Computed values

According to PBEsol, Hg₂Sb₂O₇ pyrochlore has a bulk modulus of 164 GPa.

At the r²SCAN+rVV10 level, LiY₂Zn₁₆ [R3m] shows a bulk modulus of 93 GPa.